| Formula | Method | Remark | log10(k_des/s⁻¹) at 200 °C | log10(k_des/s⁻¹) at 300 °C | log10(k_des/s⁻¹) at 400 °C |
|---|---|---|---|---|---|
| Al(CH3CH(CH2)CH3)2(CH2CHCH2) adsorbed on Al-terminated NiAl(100) | detailed balance with unit sticking on rev-vdW-DF2 | this method missed its lab check on binding energies | -13.4 | -7.6 | -3.6 |
| CH₂NCCH adsorbed on Al/Cu-terminated η2-CuAl(001) (axes b < c < a) | detailed balance with unit sticking on RPBE//rev-vdW-DF2 | the same calculation in rev-vdW-DF2 missed its lab check on binding energies | -8.0 | -3.3 | -0.1 |